Simulation summary

clean rutile TiO₂(110), surface Ti atom (bonded to 4 O, and to 2 F of the adsorbate; 1.2 Å below the adsorbate-free surface's top heavy atom; Ti-O 1.82 to 2.00 Å, Ti-adsorbate F 1.87 to 2.13 Å) beside reacted MoF6 (split into F4MoO (with O from the slab, on O and Ti) and 2 × F (on Ti)), surface coverage 0.87 nm⁻² / PBEsol ΔSCF on r2SCAN+rVV10 geometries (remark: its lab check passed, but had no case like this; its calibration, in a metal, may not carry over; other products may be lower; less sure, as electrons probably drifted into a level that the hole pulls down; less sure for a transition metal in a compound) / core-level Ti 2p3/2 binding energy (from the vacuum level of the adsorbate-free surface, calibrated to one measured line): 463.76 eV